## trigonal HfTaSnTe6 (space group P3m1), +3% uniaxial strain along [1-100]
rev-vdW-DF2 results
volume per atom: 30.1 A^3/atom

## cubic RuPtAgAl (space group F-43m)
rVV10 results
remark: doubtful: the average over energy may be far from the value at the Fermi level itself, and can even change the other way
DOS within ~0.2 eV of EF: 1.103 states/eV per atom

## monoclinic Hf2TaTe6 (space group C2/m)
HSE06+D3(BJ) results
calculated band-gap energy: 0.00 eV

## orthorhombic ordered K0.2Na0.8Cl (space group Immm)
r2SCANh results
calculated band-gap energy: 6.40 eV

## orthorhombic Li2NaTaSe2S2 (space group Fmm2)
LDA results
hole effective mass (harmonic mean over directions): 1.148 m_e

## tetragonal In4Ga3AlAs8 (space group P-4m2)
TASK results
lowest photon energy hν with α ≥ 10 μm⁻¹: 2.345 eV
Im(ñ) at 193 nm: 2.357

## V2TiReS8 (space group Pm)
PET-OMat-S (machine-learned potential) results
remark: doubtful: it includes the strain energy of another functional's geometry
E_rel (reference: Pmm2 ordering, 57% unlike pairs): -11.94 meV per atom

## trigonal LaHfSbO6 (space group P312), -1% biaxial strain in the (11-20) plane
SevenNet-0 (machine-learned potential) results
energy relative to the unstrained structure: 1.645 meV per atom
mean biaxial stress (tension positive): -1.818 GPa

## C15 EuRh2, -1.2% biaxial strain in the (001) plane
PBEsol results
DOS within ~0.2 eV of EF: 2.571 states/eV per atom
spin polarisation in the vicinity of the Fermi level: 76.30 %
maximum site-projected spin moment: 6.624 μ_B
energy relative to the unstrained structure: 3.012 meV per atom
mean biaxial stress (tension positive): -2.372 GPa

## Ag2Cu7 (space group Immm)
optPBE-vdW results
remark: doubtful: it includes the strain energy of another functional's geometry
enthalpy of formation: 0.08 eV per atom

## orthorhombic LaRuSi2 (space group Cmcm)
HSE12s results
calculated band-gap energy: 0.00 eV

## Sb4Se3 (space group R-3m), +3% biaxial strain in the (0001) plane
vdW-DF-cx results
calculated band-gap energy: 0.00 eV